Calculated properties

When the reaction SiH3CH3(g) → SiH2CH3* + H* (dissociative adsorption) at neighbouring atoms of two dimers in one row (bare Si and bare Si) on bare Si(001)-2×1 surface (2.36 nm² cell) is calculated with r2SCAN+rVV10 (remark: this method missed its lab check on barriers; a state with two lone dangling bonds may have a lower, spin-polarized form), the activation barrier (from the adsorbed state) is 0.51 eV, the transition-state energy (relative to the separated reactants) is -0.10 eV, the reverse barrier is 2.09 eV and the overall barrier (largest rise from any state to a later one) is 0.51 eV.
We ran HSE06 on r2SCAN+rVV10 geometries on a free-standing (010) film of 6 cation layers cut from polar orthorhombic (Pca21) HfO2 (polar axis c, with 4 H2O taken up on each face per 26 Å² cell) (remark: not checked against measurements; some molecules are loosely bound and turn easily; sensitive to the arrangement of H; the k-mesh can miss a band edge) and found that its electron affinity (from the bulk band edge, mean of both faces) is 2.50 eV.
When Ga in place of one Ni atom 2.1 Å below the Al/Ni-terminated NiAl(110) surface is calculated with BEEF-vdW on rescaled rev-vdW-DF2 geometries (remark: the same calculation in rev-vdW-DF2 missed its lab check on pure metals), the substitution energy (Ga taken from gaseous GaH3 minus 3/2 H2, Ni returned to ferromagnetic solid Ni) is 0.16 eV and the segregation energy (from the like site 4.2 Å deep, negative if this site is favored) is -0.41 eV.
When MoO2Cl2 adsorbed on a full inhibitor layer of 3-hexyne (bound by hexyne + H* → C6H11*; 2.7 per nm²), less one molecule per cell, on amorphous TiO2 with 4.1×10¹⁴ OH/cm² (1.46 nm² cell) is calculated with r2SCAN+rVV10 (remark: not checked against measurements; includes a rearrangement of the surface; one patch of a glass that a learned potential made), the molecular adsorption energy (negative if bound) is -1.03 eV.
We ran r2SCAN on r2SCAN+rVV10 geometries on a Ge atom (in GeH3; bonded to 3 H, and to 3 Ru of the surface) of reacted GeH4 (split into GeH3 (on Ru) and H (on Ru)) on Ru(0001), with a quarter layer of O in hcp hollows (2×2) (coverage 0.99 per nm²) (remark: other products may be lower) and found that its Bader charge of Ge (ground state) is 0.93 e, its Bader charge of Ge (with the core hole, counting its charge) is 0.74 e and its adsorbate's gain of Bader electrons with the core hole (which overstates the charge transfer) is 0.91.
When Ca-Ta co-doped wurtzite AlN with 16.7% Ca and 8.33% Ta on the cation sites (stress-free, one quasi-random Al36Ca8Ta4N48 cell, single domain) is calculated with r2SCAN+rVV10 (remark: this method missed its lab check), the piezoelectric constant d33 is 10.3 pm/V, the piezoelectric constant d31 is -4.1 pm/V, the piezoelectric constant d15 is -4.8 pm/V and the piezoelectric constant d33,f of a clamped film (along c) is 6.60 pm/V.
We ran r2SCAN-D4//ωB97X-D3(BJ) on gaseous BFBr2 (name: dibromofluoroborane) (remark: not checked against measurements) and found that its adiabatic electron affinity is 0.68 eV and its anion vertical detachment energy is 2.07 eV.
We ran optB88-vdW//rev-vdW-DF2 on the cyclo-C(CO)CCHCHCH adsorption structure on Pt(111) (remark: the same calculation in rev-vdW-DF2 missed its lab check) and found that its formation energy (against H2O(g), CH4(g) and H2(g)) is 7.09 eV.
We ran RPBE//rev-vdW-DF2 on the zirconium trialuminide (103) surface (space group I4/mmm, no. 139) (outer planes as cut: Al/Al/Al/Al at depths of 0.0/0.4/0.8/1.2 Å, number 1 by rising energy of 2 such terminations, which differ deeper down, axes: 4.0 × 4.0 × 17.3 Å) (remark: not checked against measurements) and found that its surface energy (at mid-range chemical potentials) is 1.40 J/m2.
We ran r2SCAN+rVV10 on CO2 on clean RuAl(110) (coverage 1.00 per nm², intact) and found that its net Bader charge on the adsorbate is -0.67 e and its work function change on adsorption is 0.45 eV.
When the band of the Hf-O stretch of OH bonded to Hf (the 3rd highest in wavenumber of 3 such; 2 modes per cell) at the reacting site before the step Hf-O-H* + ZrCl4 → Hf-O-ZrCl3* + HCl (earlier: HfCl4 binds at O-H and loses Cl as HCl, then H2O replaces the grafted group's Cl with OH, releasing HCl (three times)) on α-cristobalite SiO2(101) with 4.9 single silanols per nm² (1.6 nm² cell) is calculated with rev-vdW-DF2 (remark: not checked against measurements), the infrared intensity (per cell, field normal to the surface) is 5.6 km/mol.
When a Pb-on-Mg substitution in magnesium oxide (neutral, 1e20 defects/cm³) is calculated with PBEsol (partly with r2SCAN force constants) + T-matrix and Boltzmann transport (remark: the same calculation in r2SCAN missed its lab check), the lattice thermal conductivity at 200 K is 44.4 W/(m K), the lattice thermal conductivity at 400 K is 27.1 W/(m K) and the lattice thermal conductivity at 600 K is 18.7 W/(m K).
When gaseous YBr3 (name: yttrium tribromide) is calculated with ωB97M-V without VV10//ωB97X-D3(BJ) (remark: not checked against measurements), the mean static electronic polarizability is 15.4 Å³.
We ran LAK ΔSCF on r2SCAN geometries on an O atom (bonded to 2 Al at 1.84 to 1.85 Å and 1 W at 2.17 Å; 3.1 Å from the defect's centre; 2.2 Å into the amorphous Al2O3 from the electrode's outer plane) at Al on W's site (in the electrode's outer plane) in a stack of amorphous Al2O3 capacitor with W(110) electrodes and 6.2 excess O atoms per nm² (remark: atoms' shifts narrowly missed their lab check; one small model of the interface; the stack has a lower, rebuilt form; includes a wider rearrangement of the stack; the shift's zero is unsure by a few tenths of an eV) and found that its core-level O 1s binding-energy shift (relative to the mean line 3 to 5.5 Å from the metal in the amorphous Al2O3 without the defect) is -1.62 eV.
When 3C-SiC (F-43m) with In on 3.12% of the C sites (1.5×10²¹ cm⁻³) (periodic array of neutral dopants, at the undoped r2SCAN lattice, no spin-orbit coupling) is calculated with r2SCAN meta-GGA (remark: not checked against measurements), the calculated mean energy of the lowest minority-spin impurity band in the gap (above the valence band edge) is 1.55 eV, the calculated bottom of the lowest minority-spin impurity band in the gap (above the valence band edge) is 1.41 eV, the calculated top of the lowest minority-spin impurity band in the gap (above the valence band edge) is 1.88 eV, the filling of the lowest minority-spin impurity band in the gap is 99 %, the share on In of the lowest minority-spin impurity band in the gap is 30 % and the share on In's neighbors of the lowest minority-spin impurity band in the gap is 26 %.
When gaseous Mo(CO)4(CNMe) (name: tetracarbonyl(methyl isocyanide)molybdenum) is calculated with binary-encounter-Bethe (BEB) theory on Hartree-Fock orbitals with an ωB97M-V threshold (remark: not checked against measurements; Hartree-Fock's electronic state may differ from DFT's), the total electron-impact ionization cross section at 50 eV is 20.4 Å², the total electron-impact ionization cross section at 70 eV is 22.2 Å², the total electron-impact ionization cross section at 100 eV is 22.2 Å², the total electron-impact ionization cross section at 200 eV is 18.5 Å², the total electron-impact ionization cross section at 500 eV is 11.3 Å² and the total electron-impact ionization cross section at 1000 eV is 6.94 Å².
When a Zn atom (bonded to 3 O; to 4 O without the defect; 2.88 Å from the defect) at interstitial H (charge -1; as a hydroxyl; nearest metals Zn at 2.5 Å, Ga at 2.5 Å, In at 2.6 Å, Zn at 2.6 Å and Zn at 2.9 Å) in amorphous phase of In-Ga-Zn-O with 1:3:6 cation stoichiometry is calculated with HSE06 on r2SCAN geometries (remark: such values missed their lab check; a learned potential made the glass; metals trap two of the electrons, and in HSE06 such forms are almost never as stable as charge +1; includes a lasting rearrangement of the glass), the quadrupole coupling C_Q of ⁶⁷Zn is 21.5 MHz.
We ran DD-RSH-CAM on Sb on Zn's site in zinc-blende ZnSe (space group F-43m) and found that its transition level above valence band (+2/+1) is 0.68 eV, its transition level below conduction band (+2/+1) is 2.40 eV, its transition level above valence band (+1/0) is 2.17 eV, its transition level below conduction band (+1/0) is 0.91 eV, its transition level above valence band (0/-1) is 2.76 eV and its transition level below conduction band (0/-1) is 0.32 eV. When ZnSe (F-43m) is measured, the defect level above the valence band is 0.7 eV (for Sb, acceptor).
We ran rev-vdW-DF2 on r2SCAN+rVV10 geometries on a single Fe atom on unsupported graphene with a 5-7-7-5 Stone-Wales defect (remark: not checked against measurements; assumes that the spin changes freely) and found that its barrier to pass through the sheet from where it lands is 2.22 eV.
When a pair of neutral Cl and Cs atoms in vacuum (lowest electronic state found, the interaction energy over the bare nuclei's repulsion) is calculated with scalar-relativistic r2SCAN (remark: not checked against measurements), the screening function (1.2 Å apart) is 0.00760, the screening function (1.3 Å apart) is 0.00563, the screening function (1.4 Å apart) is 0.00414, the screening function (1.5 Å apart) is 0.00304, the screening function (1.6 Å apart) is 0.00220 and the screening function (1.8 Å apart) is 0.00101.
When Mn on Ge's site in diamond-cubic Ge (space group Fd-3m) (with the pure elements as reservoirs) is calculated with HSE06 hybrid DFT (remark: an unsure finite-size correction; a hybrid suits this metal reservoir poorly; not checked against measurements), the formation energy with Fermi level in mid gap is 0.81 eV, the most stable charge with Fermi level in mid gap is -1 e, the formation energy with Fermi level at valence band top (charge -1) is 1.19 eV and the formation energy with Fermi level at valence band top (charge -2) is 1.89 eV.
We ran ωB97M-V//ωB97X-D3(BJ) on the gas-phase dissociation SiCpF2⁺ (rearranged) → SiF2 + Cp⁺ (remark: not checked against measurements) and found that its dissociation energy at 0 K is 2.59 eV.
When the aqueous conversion of [Fe(C6H4N3)(H2O)5]⁺ (octahedral, quintet, ligand bound by 1 ring N) to [Fe(C6H4N3)(H2O)4]⁺ (trigonal bipyramidal, quintet, ligand bound by 1 ring N) (balanced by liquid water; ligand, in any protonation state: benzotriazole) is calculated with PBE0-D3(BJ)/SMD//B3LYP-D4 with no outer waters (remark: not checked against measurements), the standard Gibbs energy change at 25 °C is 4.4 kJ/mol.
We ran ωB97M-V/C-PCM//B3LYP-D4 on the aqueous cleavage of the Hf-O bond of Hf(OH)3-OZr(OH)3 (a cluster model of doped or mixed HfO2) by HF (3 further explicit waters, etchant at 1 mol/L, a path on which the metal first binds the new group) (remark: this method missed its lab check; includes the metal's uptake of water; the metal may hold too few waters; forms with a further bridge, which can be much lower, were left out) and found that its Gibbs energy of the reactant complex relative to the separated reactants (25 °C) is -117.6 kJ/mol, its Gibbs energy of the first transition state relative to the separated reactants (Hf-F forms, 25 °C) is -88.2 kJ/mol, its Gibbs energy of the intermediate relative to the separated reactants (with the bond whole and a new group other than water on the metal, 25 °C) is -190.2 kJ/mol, its Gibbs energy of the second transition state relative to the separated reactants (Hf-O breaks, 25 °C) is -82.7 kJ/mol and its Gibbs energy of the product complex relative to the separated reactants (25 °C) is -131.1 kJ/mol.
When a C atom (in CHO; bonded to H and O, and to Ir of the surface) of reacted HCHO (split into CHO (on Ir) and H (on Ir)) on bare Ir(111) (coverage 0.98 per nm²) is calculated with PBEsol ΔSCF on r2SCAN+rVV10 geometries (remark: other products may be lower), the core-level C 1s binding energy (from the Fermi level, calibrated to one measured line) is 285.25 eV.
When the reaction Sc(acac)2* → Sc(acac)* + acac* on Sc/Si-terminated ScSi(010) (axes c < a < b) (acac: acetylacetonate) is calculated with harmonic transition-state theory on optB88-vdW//rev-vdW-DF2 (remark: the same calculation in rev-vdW-DF2 missed its lab check on barriers; the program warned about an electronic state; only an estimate, as no saddle converged), the log10 of the forward rate constant in s⁻¹ (200 °C) is -8.8, the log10 of the forward rate constant in s⁻¹ (300 °C) is -5.0, the log10 of the forward rate constant in s⁻¹ (400 °C) is -2.3 and the log10 of the backward rate constant in s⁻¹ (300 °C, per site at unit coverages) is 11.5.
We ran r2SCAN meta-GGA on wurtzite ZnO with Cd on 8.33% of the cation sites (stress-free, one quasi-random Zn44Cd4O48 cell, uniform polarization reversal through the layered hexagonal structure) (remark: the same calculation in r2SCAN+rVV10 missed its lab check; real films switch at far lower fields) and found that its intrinsic coercive field from the path's steepest slope (forward) is 18.4 MV/cm and its intrinsic coercive field from the path's steepest slope (backward) is 18.5 MV/cm.
When As on Si's site next to C on Si's site in 4H-SiC (space group P63mc) (4H polytype, charge +1, C1 symmetry, local vibrational mode: the 2nd highest of 6 found about its light atoms, mostly of atoms other than the defect's C, in a phonon gap) is calculated with r2SCAN meta-GGA (remark: the defect has a further local mode, which wasn't calculated), the share of the mode's kinetic energy (on a C 1.67 Å from the defect's C, the higher in share of 2 such) is 0.16, the share of the mode's kinetic energy (on a nearby C, the higher in share of 2 such) is 0.15, the share of the mode's kinetic energy (on a C 1.68 Å from the defect's C) is 0.15, the share of the mode's kinetic energy (on a C 1.69 Å from the defect's C) is 0.10, the share of the mode's kinetic energy (on a nearby C, the lower in share of 2 such) is 0.06 and the share of the mode's kinetic energy (on a C 1.67 Å from the defect's C, the lower in share of 2 such) is 0.06.
We ran ωB97M-V without VV10//ωB97X-D3(BJ) on gaseous Mg(SH)2 (name: bis(sulfanyl)magnesium) (remark: not checked against measurements) and found that its mean static electronic polarizability is 10.7 Å³.
When a pseudomorphic V overlayer on Ni(111) (3 monolayers) is calculated with r2SCAN+rVV10, the work function is 5.73 eV, the shortest distance from the first layer to substrate Ni is 2.51 Å, the Bader charge per atom of the first layer is 0.29 e, the magnitude of the top layer's Hirshfeld spin moment per atom is 0.00 μB and the top layer's d-band centre relative to the Fermi level is 0.72 eV.
We ran CCSD(T)//ωB97X-D3(BJ) on the gas-phase dissociative ionization e⁻ + AlMe2(NMe2) → AlMe(NMe2) + CH3⁺ + 2 e⁻ (remark: not checked against measurements) and found that its thermochemical threshold energy at 0 K is 13.37 eV.
When an In atom (bonded to 6 O; 3.62 Å from the defect) at an O vacancy (charge +2; the missing O was bonded to 2 In and 1 Ga; nearest metals In at 2.5 Å, In at 2.6 Å, Ga at 2.9 Å, Ga at 3.1 Å and In at 3.5 Å) in In-Ga-O in the amorphous phase (In:Ga at. ratio 3:1) is calculated with r2SCAN meta-GGA (remark: such values missed their lab check, which had only other elements; a learned potential made the glass; the sign means little, as η is near 1), the quadrupole coupling C_Q of ¹¹⁵In is -234 MHz and the field-gradient asymmetry η is 0.91.